Task: estimate the r²SCAN result for the Σ = 5 [001] symmetric tilt boundary on (310) in face-centered cubic Cu (pulled along its normal at 0 K with the lateral lattice held, 40-site bicrystal 3.6 Å across at its narrowest with boundaries 12 Å apart, 520 eV cutoff, strain counted from the clean bicrystal's length) (remark: not fully relaxed).
Answer: radius of the largest empty sphere between nuclei at 24% strain 3.0 Å and maximum relative lateral slip of neighbor atoms at 24% strain 2.2 Å

Task: estimate the r²SCAN result for the Σ3 (111)[1-10] STGB in fcc Ag (pulled along its normal at 0 K with the lateral lattice held, 12-site bicrystal 2.9 Å across at its narrowest with boundaries 14 Å apart, 450 eV cutoff, strain counted from the clean bicrystal's length) (remark: not fully relaxed).
Answer: radius of the largest empty sphere between nuclei at 24% strain 2.9 Å and maximum relative lateral slip of neighbor atoms at 24% strain 0.2 Å